{"formula": "reaction Co(tmeda)Cl2* → Co(tmeda)Cl* + Cl* on Co/Si-terminated CoSi(100) precovered with 10.2 H per nm²", "case": "1.56 nm² cell, tmeda: tetramethylethylenediamine", "xc": "optB88-vdW//rev-vdW-DF2", "remark": "the same calculation in rev-vdW-DF2 missed its lab check on clean surfaces' barriers", "activation barrier from the adsorbed reactant [eV]": 0.03, "energy of the transition state relative to the gas-phase reactant [eV]": -1.33}
{"formula": "monoclinic ZrO2", "sg": "P21/c", "case": "Tc_Zr center, charge 0, spin 3/2, about C1 symmetry, nucleus: Zr with 7 O at 2.05 to 2.26 Å, 3.19 Å from the atom with the most spin", "xc": "DFT-HSE06", "remark": "not checked against measurements", "quadrupole coupling eQVzz/h of ⁹¹Zr [MHz]": -20.0, "field-gradient asymmetry η": 0.37}
{"formula": "glassy In2O3", "case": "O atom (bonded to 3 In at 2.06 to 2.13 Å), pristine structure from quench run 7", "xc": "HSE06 on r2SCAN geometries", "remark": "such values missed their lab check; a learned potential made the glass", "quadrupole coupling C_Q of ¹⁷O [MHz]": 2.32}
{"formula": "non-crystalline Ga-Zn oxide of metal composition Ga:Zn = 5:1", "case": "O atom (bonded to 3 Ga; 3.03 Å from the defect) at interstitial H (charge -1; as a hydroxyl; nearest metals Zn at 2.5 Å, Ga at 2.5 Å, Ga at 2.6 Å, Ga at 2.6 Å and Ga at 2.8 Å)", "xc": "DFT-r2SCAN", "remark": "such values missed their lab check; a learned potential made the glass; metals trap two of the electrons", "quadrupole coupling C_Q of ¹⁷O [MHz]": 4.80, "field-gradient asymmetry η": 0.52}
{"formula": "zircon (ZrSiO4)", "case": "P_Si–Y_Zr, charge 0, atom: Y with 8 O at 2.22 to 2.44 Å, part of the defect", "xc": "r2SCAN ΔSCF", "remark": "such values missed their lab check, which had only other elements", "core-level Y 3d binding-energy shift (relative to Y on Zr's site at charge -1) [eV]": 0.45, "initial-state part of the Y 3d shift (relative to Y on Zr's site at charge -1) [eV]": 0.43, "final-state (screening) part of the Y 3d shift (relative to Y on Zr's site at charge -1) [eV]": 0.02}
{"formula": "Si dangling bond (backed by one Ge, one O and one Si) with added SH near the interface of HfO2/SiO2 on Si0.5Ge0.5(001) strained to Si", "case": "0.6 Å below interface 1 on the Si0.5Ge0.5 side, top SiO2/Si0.5Ge0.5(001) interface", "xc": "DFT-HSE06", "remark": "one site in one model", "net spin moment (charge state 0) [μB]": 0.00}
{"formula": "insertion reaction SiBr4 + SiHCl → SiHBrClSiBr3 in the gas phase", "xc": "ωB97X-D3(BJ)", "Si-Br distance (broken bond, in the product) [Å]": 3.62, "Si-Br Mayer bond order (broken bond, in the product)": 0.03, "Si-Si distance (new bond in the product) [Å]": 2.31, "Si-Si Mayer bond order (new bond in the product)": 0.90, "Si-Br distance (new bond in the product) [Å]": 2.20, "Si-Br Mayer bond order (new bond in the product)": 1.19}
{"formula": "hydroxylated wurtzite ZnO(0001) surface with 5.6 OH per nm² in bridge sites", "case": "O atom (in C5H14NOSn; bonded to H and Sn, and to Zn of the surface; donating an H bond to O) of the adsorbed product of the step O-Sn(iPr)(NMe2)2* + H2O → O-Sn(iPr)(NMe2)(OH)* + HNMe2 (earlier: Sn(iPr)(NMe2)3 binds at O-H and loses NMe2 as HNMe2), at a coverage of 0.92/nm²", "xc": "r2SCAN+rVV10", "remark": "the slab has an unscreened polarization field; the product may have lower forms", "bond length O-H [Å]": 0.98, "bond length O-Sn [Å]": 2.08, "bond length O-Zn (to the surface) [Å]": 1.99, "hydrogen-bond length from H to its acceptor (donated to O) [Å]": 1.90, "height above the adsorbate-free surface's top heavy atom [Å]": 0.5}